SOGGA predicts that the (100) surface of Ta3Ni4 (I4/mmm) (4.7 Å film) (remark: doubtful: it includes the strain energy of another functional's geometry) has a surface energy γ of 3.3 J m-2. PBEsol gives Ag8 Cu1 (001) (P-1, no. 2) (film 6.1 angstroms in thickness) a surface energy γ of 1.2 J m-2. optB88-vdW predicts that the (001) surface of SrMgGe3 (Cmcm) (8.1 Å film) (remark: doubtful: it includes the strain energy of another functional's geometry) has a surface energy γ of 0.8 J m-2. r2SCAN predicts that the (110) surface of Cu2CdSiS2Te2 (Fmm2) (14.4 Å film) has a surface energy γ of 0.4 J m-2. PET-OMAD-S (machine-learned potential) predicts that Ir1 Si2 Ti2 (010) (C2/m, no. 12) (film 7.7 angstroms in thickness) has a surface energy γ of 2.4 J m-2. HSE06 predicts that Cu1 Fe2 Hf3 (110) (P4/mmm, no. 123) (film 6.6 angstroms in thickness) (remark: doubtful: it includes the strain energy of another functional's geometry) has a surface energy γ of 2.3 J m-2. vdW-DF2 gives Mo2 V5 (100) (C2/m, no. 12) (film 13.4 angstroms in thickness) (remark: doubtful: it includes the strain energy of another functional's geometry) a surface energy γ of 2.5 J m-2. HSE06 predicts that Ag3 As1 S4 (100) (I-42m, no. 121) (film 14.1 angstroms in thickness) has a surface energy γ of 0.3 J m-2. PBEsol predicts that the (10-10) surface of Zr2NiP2 (P63/mmc) (9.7 Å film) has a surface energy γ of 2.4 J m-2. r2SCAN+SOC gives the (110) surface of Ba2Cd (I4/mmm) (11.9 Å film) a surface energy γ of 0.4 J m-2. HSE12 predicts that Cu4 In1 Mn1 (10-10) (P63mc, no. 186) (film 8.4 angstroms in thickness) (remark: doubtful: it includes the strain energy of another functional's geometry) has a surface energy γ of 1.3 J m-2. r2SCAN predicts that the (11-20) surface of Mg4RhPd2Au (R-3m) (8.9 Å film) has a surface energy γ of 1.2 J m-2. r2SCAN gives Al2 Cu1 Ni1 (110) (Fm-3m, no. 225) (film 10.3 angstroms in thickness) a surface energy γ of 1.5 J m-2. MACE-MPA-0 (machine-learned potential) gives ordered Sc0.6Ga0.4N (010) (Immm, no. 71) (film 8.9 angstroms in thickness) a surface energy γ of 1.0 J m-2. r2SCAN gives the (101) surface of WNi4 (I4/m) (9.0 Å film) a surface energy γ of 3.1 J m-2. MACE-MPA-0 (machine-learned potential) predicts that Hg2 U1 (11-20) (P6/mmm, no. 191) (film 10.1 angstroms in thickness) has a surface energy γ of 0.7 J m-2.